Computed values

When rubidium tin oxide (Rb₂SnO₂) (space group P2₁2₁2₁, No. 19) is calculated with r²SCAN+rVV10, the modulus of elasticity in shear is 16 GPa and the modulus of elasticity is 39 GPa.
When Sc₃B₂H₄ (space group R-3m, No. 166) is calculated with DFT (PBE), the modulus of elasticity in shear is 102 GPa and the modulus of elasticity is 242 GPa.